We ran HISS+SOC on the (100) surface plane of NaAlI4 (I-4, no. 82) (film thickness 14.3 Å) and found that its electron affinity is 2.28 eV.
When a neutral F vacancy defect (next to 1 Cr and 1 Ni) in Na2NiCrF7 (Imma, no. 74) (44-atom simulation cell) is calculated with r²SCAN (remark: not the ground state), the net spin moment of the cell is 19 μB and the largest spin moment on one atom is 2.566 μB.
When an atomically thin sheet of ScIBr (P2_1/m, no. 11) (1L nanosheet) is calculated with r2SCAN+D3(BJ), the cleavage energy is 0.22 J/m².
When a neutral O vacancy defect in YbBi2O4Br (P4/mmm, no. 123) (32-atom simulation cell) is calculated with PBEsol, the density of states within about 0.4 eV of the Fermi level is 0.415 states/eV per atom.
We ran PBEsol on Si at the Zn position in Ti2ZnN MAX phase (12.5% Si doping) and found that its density of states within about 0.4 eV of the Fermi level is 0.492 states/eV per atom.
When Ag4CdGe2S7 (Cc, no. 9) is calculated with TASK, the computed widest gap near the Fermi level is 1.815 eV and the computed gap between filled and empty levels is 1.815 eV.
We ran optB88-vdW on Au at the Pd position in CaYRhPd (F-43m, no. 216) (site fraction 1/8) and found that its density of states within about 0.4 eV of the Fermi level is 0.455 states/eV per atom.
When the (10-10) surface plane of MgLaIr2Ge2 (P-3m1, no. 164) (film thickness 3.7 Å) is calculated with HSE06 (remark: doubtful), the work function is 4.67 eV.
We ran HSE06 on the (010) surface plane of SrCoTeO5 (C2/c, no. 15) (film thickness 9.4 Å) and found that its mean distance to the nearest neighbour is 1.931 Å, its distance between the film's outermost nuclei is 8.158 Å and its shortest distance between two atoms is 1.742 Å.
We ran HSE06 on a neutral S interstitial in Pb2CdSn2S5 (C2/m) (30-atom cell) and found that its computed widest gap near the Fermi level is 0.619 eV and its computed gap between filled and empty levels is 0.619 eV.
When Hf4Zn5GaAl6 (Cm, no. 8) (large pair separation) is calculated with HSE06 (remark: doubtful: it includes the strain energy of another functional's geometry), the interaction energy of the pair (negative for attraction) is 0.034 eV.
When Pd2AgAuSb8 (I4/mmm, no. 139) is calculated with HSEsol, the density of states within about 0.4 eV of the Fermi level is 0.340 states/eV per atom.
When the (100) surface plane of BaCaZnP2 (Cmc2_1, no. 36) (film thickness 8.3 Å) is calculated with optB88-vdW, the ionization potential is 3.69 eV.
When Sc at the vanadium position (site 4 of 4) in VOF2 (P1, no. 1) (site fraction 1/12) is calculated with HISS, the computed widest gap near the Fermi level is 2.518 eV, the computed gap between filled and empty levels is 2.518 eV, the net spin moment of the cell is 10 μB and the largest spin moment on one atom is 1.560 μB.
We ran LDA on Ga2Al5Sb7 (R3m, no. 160) (remark: doubtful: it includes the strain energy of another functional's geometry) and found that its formation energy is -0.15 eV per atom.
We ran PBEsol on the (100) surface plane of LaPdZnGe2 (I-4m2, no. 119) (film thickness 8.4 Å) and found that its density of states within about 0.2 eV of the Fermi level is 0.494 states/eV per atom.
We ran HSE06 on the (10-10) surface plane of La2Pd6Sn (P-3m1, no. 164) (film thickness 9.9 Å) (remark: doubtful: it includes the strain energy of another functional's geometry) and found that its surface energy is 1.19 J/m².
We ran PBEsol on Bi at the Si position in Ta4SiSe8 (F-43m, no. 216) (site fraction 1/4) and found that its substitution energy is 0.06 eV.
When Fe2P2O7 (C2/m, no. 12) is calculated with optB88-vdW, the largest spin moment on one atom is 3.644 μB.
We ran LDA on Ge6Si5C (Pm) and found that its density of states within about 0.4 eV of the Fermi level is 0.077 states/eV per atom.
When the (110) surface of Ti3MoPt (Cmcm) (8.5 Å film) is calculated with r²SCAN, the mean distance to the nearest neighbour is 2.581 Å, the distance between the film's outermost nuclei is 7.832 Å and the shortest distance between two atoms is 2.494 Å.
We ran r2SCAN+SOC on In at the Al position (site 2 of 4) in TiWPt2Al4 (Pmm2, no. 25) (site fraction 1/16) and found that its density of states within about 0.4 eV of the Fermi level is 0.505 states/eV per atom.
We ran LAK on Zr2PtPd (Pmn2_1, no. 31) (remark: doubtful: it includes the strain energy of another functional's geometry) and found that its formation energy is -0.88 eV per atom.
We ran PBEsol on Sn at the Si position in ZrFe10Si2 (C2/m, no. 12) (site fraction 1/4) and found that its lattice constant a is 9.416 Å, its lattice constant b is 8.234 Å, its lattice constant c is 4.671 Å, its mean distance from the doped site to its 10 nearest neighbours is 2.572 Å and its change in volume per atom is 4.012 %.
We ran HISS on the (110) surface plane of TaMn (Pm-3m, no. 221) (film thickness 12.8 Å) and found that its computed band gap is 0.00 eV.
We ran r²SCAN on In at the Ta position in ferroelectric LiTaO3 (site fraction 1/8) and found that its net spin moment of the cell is 2 μB and its largest spin moment on one atom is 0.506 μB.
When CdMg4O5 (I-4) is calculated with MACE-MPA-0 (machine-learned potential), the volume is 13.0 Å³ per atom.
We ran r²SCAN on AuSi7C8 (P1) (middle pair) and found that its shortest distance between the two Au atoms is 4.532 Å.
When a neutral Sb vacancy defect in Sc3C2Sb (P6_3/mmc, no. 194) (36-atom simulation cell) is calculated with r2SCAN+rVV10 (remark: doubtful: the average over energy may be far from the value at the Fermi level itself, and can even change the other way), the density of states within about 0.4 eV of the Fermi level is 0.508 states/eV per atom.
When InGa3Al2P6 (C2) is calculated with BEEF-vdW, the hole mass (harmonic mean over directions) is 0.266 m_e.
When ordered HfTaTe0.5S1.5Se2 (Cm, no. 8) is calculated with HSE06+D3(BJ) (remark: doubtful: it includes the strain energy of another functional's geometry), the formation energy is -1.21 eV per atom.
We ran PBEsol on the (11-20) surface of YHfCoAs2 (P63mc) (8.0 Å film) and found that its surface energy is 1.83 J/m².